Simulation summary

Q: What does r²SCAN+rVV10 give for La₂SiN₂S₂ (P1̄, No. 2)?
A: The formation energy is -1.95 eV atom⁻¹.

Task: estimate the r2SCAN result for Ni₃BeSi₄ (R3̄m, No. 166).
Answer: formation energy -0.43 eV atom⁻¹

Task: estimate the r2SCAN result for MnCo₂B (Cm, No. 8).
Answer: incompressibility 185 GPa

Task: estimate the r²SCAN+rVV10 result for CaCd11Al12As12S12 (R3m).
Answer: formation energy -0.77 eV atom⁻¹

Task: estimate the r2SCAN result for MgTa₂O₄ (Pnnm, No. 58).
Answer: magnetic moment 0.00 μB per atom

Task: estimate the r2SCAN result for AgZn₅C₃ (Pmc2₁, No. 26).
Answer: volume per atom 13.2 Å³ per atom

Q: What does PBEsol give for TiTa₂FeCoGeC₃ (P4mm, No. 99)?
A: The calculated density is 10.61 g/cm3, the energy relative to competing phases is 27 meV per atom and the D(EF) is 0.50 per eV per atom.

Q: What does r2SCAN give for TiCrGe (P-62m)?
A: The formation energy is -0.44 eV atom⁻¹.